Computed values

Sn2Ge2SeS2Te (P1) by HSE06 (remark: doubtful: it includes the strain energy of another functional's geometry) => total energy with respect to the Pm configuration with 67% unlike-atom pairs 3.133 meV per atom